HSE06-D3(BJ)//r²SCAN+rVV10 predicts that MoO2Cl2 adsorbed on a full inhibitor layer of butanethiol (bound by BuSH + OH* → C4H9S* + H2O; 2.7 per nm²) on amorphous TiO2 with 4.1 OH per nm² (1.46 nm² cell) (remark: not checked against measurements; one patch of a glass that a learned potential made) has a molecular E_ads, negative for exothermic adsorption of -1.48 eV.